Calculated properties

[r2SCAN molecular dynamics] initially bare amorphous HfO2, then modified (O replaced by 2 Cl: 0.8 per nm²), recoil ejection of HfCl from the surface, kick along the outward normal to the group HfCl as a whole with ligands that it shared with its neighbours, which has 5 Hf-O and 1 Cl-Hf bonds to the surface and whose Hf lies 1.50 Å below the highest atom, 1.19 nm² cell at 0 K, one trajectory after a recoil of 20.46 eV, the departing fragment being the kicked atoms with any ligands that hung on them, less any that have broken away (remark: a learned potential made the glass): kinetic energy of the leaving fragment in the normal direction, t = 110.76 fs = 4.56 eV, kinetic energy of the leaving fragment in the normal direction, t = 137.45 fs = 3.67 eV, kinetic energy of the leaving fragment in the normal direction, t = 163.75 fs = 3.53 eV, kinetic energy of the leaving fragment in the normal direction, t = 194.62 fs = 2.29 eV, kinetic energy of the leaving fragment in the normal direction, t = 231.51 fs = 1.87 eV, kinetic energy of the leaving fragment in the normal direction, t = 273.51 fs = 1.68 eV